DFT results

According to rev-vdW-DF2, SiHCl2(ads) on (Co,Si)-terminated CoSi(100) (Si precoverage = 13.7 atoms/nm²) (simulation cell of 1.17 nm² in the surface plane) has a net atoms-in-molecules (AIM) charge of the adsorbate of -0.16 e, a work-function difference between the surface with and without the adsorbate of 0.31 eV and a highest-frequency harmonic mode of the adsorbate of 2160 1/cm. At the rev-vdW-DF2 level, CH3CH(CH3)OH adsorbed on Ru(0001) precovered with 1.9 (Cp) per nm² (1.59 nm² cell) shows a net atoms-in-molecules (AIM) charge of the adsorbate of -0.04 e, a work-function difference between the surface with and without the adsorbate of -0.31 eV and a highest-frequency harmonic mode of the adsorbate of 3322 1/cm. According to rev-vdW-DF2, SiH3CH3 on dmap-precovered Ni/Si-terminated NiSi(111) (1.9 dmap/nm²) (1.54 nm² cell, dmap: 1-dimethylamino-2-propoxide) (remark: an adsorbed state may be short-lived; the layer has a lower arrangement that the search missed) has a net atoms-in-molecules (AIM) charge of the adsorbate of -0.03 e, a work-function difference between the surface with and without the adsorbate of 0.40 eV and a highest-frequency harmonic mode of the adsorbate of 3014 1/cm. At the rev-vdW-DF2 level, Nb(CH3)3Cl2 adsorbed on the Si-terminated NbSi2(10-12) surface precovered with 13.7 Si atoms/nm² (simulation cell of 1.53 nm² in the surface plane) (remark: an adsorbed state may be short-lived; a ligand has nearly left the adsorbed molecule; the layer has a lower arrangement that the search missed) shows a net atoms-in-molecules (AIM) charge of the adsorbate of -0.44 e, a work-function difference between the surface with and without the adsorbate of -0.32 eV and a highest-frequency harmonic mode of the adsorbate of 3026 1/cm. At the rev-vdW-DF2 level, Ir(C2H4)2Cp adsorbed on Ir(111) precovered with 5.6 CO per nm² (1.61 nm² cell) shows a net atoms-in-molecules (AIM) charge of the adsorbate of 0.45 e, a work-function difference between the surface with and without the adsorbate of -1.15 eV and a highest-frequency harmonic mode of the adsorbate of 3161 1/cm. According to rev-vdW-DF2, TaF5 adsorbed on Si-terminated TaSi2(10-12) precovered with 6.5 I per nm² (1.53 nm² cell) (remark: the surface itself rearranges; an adsorbed state may be short-lived; the search may have missed a lower arrangement of the layer) has a net atoms-in-molecules (AIM) charge of the adsorbate of -0.20 e, a work-function difference between the surface with and without the adsorbate of 0.46 eV and a highest-frequency harmonic mode of the adsorbate of 683 1/cm. According to rev-vdW-DF2, CH3N(C)CHCHO on Co(0001) has a net atoms-in-molecules (AIM) charge of the adsorbate of -0.85 e, a work function change upon adsorption at one adsorbate per 0.85 nm² of -1.35 eV and a highest-frequency harmonic mode of the adsorbate of 3117 1/cm. According to rev-vdW-DF2, CoH(PF3)4 on Si-terminated CoSi2(111) with a preadsorbed N(CH3)2 density of 2.7 × 10¹⁴ cm⁻² (simulation cell of 1.49 nm² in the surface plane) has a net atoms-in-molecules (AIM) charge of the adsorbate of -0.20 e, a work-function difference between the surface with and without the adsorbate of 0.36 eV and a highest-frequency harmonic mode of the adsorbate of 1802 1/cm. According to r2SCAN+rVV10, acetic acid adsorbed on bare Si(111), with adatoms and rest atoms (2×2) (adsorbed without dissociation, 0.65/nm²) (remark: at best metastable, as a reacted form is lower in r2SCAN+rVV10; a bond of the surface opens; some Bader basins are ill defined) has a net QTAIM charge of the adsorbate of -1.49 e. According to r2SCAN+rVV10, SiH3(NMe2) adsorbed on AlN(10-10), with one F on each top Al and one H on each top N (adsorbed without dissociation, 1.08/nm²) has a net QTAIM charge of the adsorbate of 0.05 e and a vacuum energy level shift on adsorption of -0.35 eV. At the rev-vdW-DF2 level, CH3O on the Al-terminated (100) surface of NiAl shows a net atoms-in-molecules (AIM) charge of the adsorbate of -0.96 e, a work function change upon adsorption at one adsorbate per 1.0 nm² of -0.44 eV and a highest-frequency harmonic mode of the adsorbate of 3015 1/cm. At the r2SCAN+rVV10 level, N2O on OH/H-terminated Ge(100)-(2×1), one of each per dimer, with the OH groups all on one side of the dimer row (adsorbed without dissociation, 0.78/nm²) (remark: at best metastable, as a reacted form is lower in r2SCAN+rVV10) shows a net QTAIM charge of the adsorbate of -0.02 e and a vacuum energy level shift on adsorption of 0.06 eV.